Nb3MoO8 (Cmmm), under biaxial strain of -1% in the (100) plane | DFT-r2SCAN | unit-cell parameter a 6.819 Å | cell parameter along the b axis 6.953 Å | lattice constant c 5.852 Å | D_calc 6.016 g cm⁻³ | average nearest-neighbor distance 1.999 Å | shortest Nb–neighbor distance in the first coordination shell 1.979 Å
ordered Mg0.5Zn0.5Se (R-3m), -1% uniaxial strain parallel to [0001] | DFT-PBE | unit-cell parameter a 3.859 Å | lattice constant c 18.65 Å | D_calc 5.127 g cm⁻³ | average nearest-neighbor distance 2.703 Å | shortest Se–neighbor distance in the first coordination shell 2.689 Å | maximum distance from Se to its first-shell neighbors 2.745 Å
NiTlFeO4 (Pnma) | PBE+U | unit-cell parameter a 9.784 Å | cell parameter along the b axis 6.228 Å | lattice constant c 5.403 Å
Li2VCrO4 (C2/c) | PBE+U | unit-cell parameter a 10.29 Å | cell parameter along the b axis 5.992 Å | lattice constant c 5.150 Å | conventional unit cell angle β 109.2 °
GeSiS4 (I-4), +1.5% uniaxial strain along [001] | DFT-PBE | unit-cell parameter a 5.674 Å | lattice constant c 9.038 Å | D_calc 2.613 g cm⁻³ | average nearest-neighbor distance 2.171 Å | shortest Si–neighbor distance in the first coordination shell 2.152 Å | maximum distance from Si to its first-shell neighbors 2.152 Å
HfNiGeSi (Pm) | DFT-PBE | unit-cell parameter a 6.128 Å | cell parameter along the b axis 3.068 Å | lattice constant c 6.738 Å | D_calc 8.859 g cm⁻³ | average nearest-neighbor distance 2.469 Å | conventional unit cell angle β 90.44 °
HgGeSb2 (R3m) | DFT-PBEsol | unit-cell parameter a 4.496 Å | lattice constant c 21.69 Å | D_calc 6.781 g cm⁻³ | average nearest-neighbor distance 2.687 Å | shortest Sb–neighbor distance in the first coordination shell 2.628 Å | maximum distance from Sb to its first-shell neighbors 2.819 Å
ordered Si1.5Ge1.5N4 (Pm), under biaxial strain of -1.5% in the (001) plane | DFT-PBEsol | unit-cell parameter a 7.698 Å | cell parameter along the b axis 2.950 Å | lattice constant c 7.883 Å | D_calc 4.395 g cm⁻³ | average nearest-neighbor distance 1.754 Å | shortest N–neighbor distance in the first coordination shell 1.716 Å
ordered Ga0.5Al0.5 (R-3m), under biaxial strain of -2% in the (0001) plane | DFT-PBEsol | unit-cell parameter a 2.879 Å
NdFe6Te8 (R-3) | DFT-PBE | unit-cell parameter a 9.744 Å | lattice constant c 12.39 Å
BaEuSi4As4 (P4_2mc) | PBE+U | unit-cell parameter a 7.688 Å | lattice constant c 8.458 Å
Mg2Zn3O5 (I-4m2), +1.5% uniaxial strain along [001] | DFT-PBEsol | unit-cell parameter a 3.216 Å | lattice constant c 22.99 Å | D_calc 4.535 g cm⁻³ | average nearest-neighbor distance 1.974 Å | shortest Zn–neighbor distance in the first coordination shell 1.976 Å | maximum distance from Zn to its first-shell neighbors 1.981 Å
B20 CoSi (P2_13) | DFT-r2SCAN | unit-cell parameter a 4.384 Å | D_calc 6.861 g cm⁻³ | average nearest-neighbor distance 2.294 Å; vs lab value: a = 4.447 Å (FeSi type (B20), X-ray diffraction), density = 6.56 g/cm³ (300 K)
WMoS3Se (P3m1) | PBE+D3(BJ) | unit-cell parameter a 3.182 Å | lattice constant c 24.55 Å | D_calc 7.020 g cm⁻³ | average nearest-neighbor distance 2.426 Å | shortest W–neighbor distance in the first coordination shell 2.406 Å | maximum distance from W to its first-shell neighbors 2.526 Å
Fe2BiAsO6 (R3), no spin | DFT-PBEsol | unit-cell parameter a 5.326 Å | lattice constant c 13.00 Å | D_calc 7.668 g cm⁻³ | average nearest-neighbor distance 1.950 Å
In2NBr (R3m), under an applied pressure of 2 GPa | DFT-PBEsol | unit-cell parameter a 3.552 Å | lattice constant c 24.30 Å | D_calc 6.070 g cm⁻³ | average nearest-neighbor distance 2.496 Å | shortest Br–neighbor distance in the first coordination shell 2.842 Å | maximum distance from Br to its first-shell neighbors 2.949 Å